Simulation summary

At the DFT (PBE) level, Ni8As in I4/mmm shows a cell volume per atom of 11.2 Å^3/atom.